Simulation summary

At the rev-vdW-DF2 level, PtGe4 [Ccce] shows a N(E) within ~0.2 eV of EF of 0.271 states/eV per atom.

According to DFT-PBEsol, cubic aluminum indium phosphide (AlIn3P4) [P-43m] (+2% uniaxial strain along [110], other dimensions held) (remark: without LO-TO splitting) has a highest optical phonon frequency at Γ of 386 1/cm.

According to DFT-PBE, rhombohedral ZrMg2SiO6 [R3] (remark: doubtful) has a harmonic mean of the directional hole effective masses of 2.586 mₑ.

According to DFT-HSE06, a two-dimensional crystal of Sn2S2SeTe (remark: doubtful: the step to a band edge, which was taken from another method's bands, may not hold here) has an electron affinity χ of 5.14 eV.